* Ti3NbAl2C2 in P3m1: r2SCAN (remark: metallic, and in good metals electrons carry most of the heat) bulk over shear modulus 1.26, longitudinal sound speed 8.34 km/s, transverse sound speed 5.18 km/s, mean sound speed 5.71 km/s, Debye temperature 706 K, minimum lattice thermal conductivity 1.8 W/(m K)